Calculated properties

freestanding Hf0.5Zr0.5O2 membrane with (111) faces and 5 cation layers, derived from the centrosymmetric Pbcn polymorph, indexed on a 4.9 × 5.7 × 5.2 Å cell, Hf and Zr in alternate planes, with 2 × (O replaced by NH) on each face per 48 Å² cell
functional: r2SCAN+rVV10
remark: not checked against measurements; it may have no barrier to the lower form; sensitive to the arrangement of H; only metastable
mean bond length in cation plane 1 from the higher-E_vac surface: 2.072 Å
mean bond length in cation plane 2 from the higher-E_vac surface: 2.090 Å
mean bond length in cation plane 3 from the higher-E_vac surface: 2.088 Å
mean bond length in cation plane 4 from the higher-E_vac surface: 2.090 Å
mean bond length in cation plane 5 from the higher-E_vac surface: 2.076 Å

freestanding (112)-oriented tetragonal HfO2 (P42/nmc) thin film with a thickness of 7 cation layers, indexed on a 3.6 × 3.6 × 5.2 Å cell, bare
functional: r2SCAN+rVV10
remark: not checked against measurements
average bond distance in metal layer 1 counting inward from the surface (mean of top and bottom): 2.064 Å
average bond distance in metal layer 2 counting inward from the surface (mean of top and bottom): 2.083 Å
average bond distance in metal layer 3 counting inward from the surface (mean of top and bottom): 2.125 Å
average bond distance in metal layer 4 counting inward from the surface (mean of top and bottom): 2.119 Å

unsupported (01-11) film of hexagonal (P-3m1) La2O3, 6 cation layers thick, indexed on a 3.9 × 3.9 × 6.1 Å cell, 2×1 cell, with 8 H2O taken up on each face per 55 Å² cell
functional: r2SCAN+rVV10
remark: not checked against measurements
average bond distance in metal layer 1 counting inward from the surface (mean of top and bottom): 2.502 Å
average bond distance in metal layer 2 counting inward from the surface (mean of top and bottom): 2.447 Å
average bond distance in metal layer 3 counting inward from the surface (mean of top and bottom): 2.453 Å

wurtzite ZnO (0001) slab model (space group P63mc, 6 cation layers, no substrate), 2×2 cell, with 3 × (NH2⁻ added on the positive face and H⁺ added on the negative face) per 36 Å² cell
functional: r2SCAN+rVV10
remark: not checked against measurements; the relaxation didn't fully converge
avg. bond length (cation layer no. 1 from the +P surface): 2.057 Å
avg. bond length (cation layer no. 2 from the +P surface): 1.974 Å
avg. bond length (cation layer no. 3 from the +P surface): 1.975 Å
avg. bond length (cation layer no. 4 from the +P surface): 1.975 Å
avg. bond length (cation layer no. 5 from the +P surface): 1.978 Å
avg. bond length (cation layer no. 6 from the +P surface): 1.970 Å